Simulation summary

Q: What does r2SCAN+rVV10 give for monoclinic K$_2$MoSe$_4$ in P2$_1$/m?
A: The lowest optical phonon frequency at Γ is 36 cm⁻¹ and the ω$_{max}$(Γ) with LO–TO splitting is 366 cm⁻¹.

Task: estimate the r2SCAN+rVV10 result for orthorhombic KAlO$_2$ in Ima2.
Answer: lowest optical phonon frequency at Γ -77 cm⁻¹ and ω$_{max}$(Γ) with LO–TO splitting 966 cm⁻¹